{"formula": "Cs₂VI₂Cl₄", "sg": "Immm, #71", "xc": "r2SCAN+U+rVV10", "site moments (V) [μB]": 1.03, "site moments (I) [μB]": -0.03}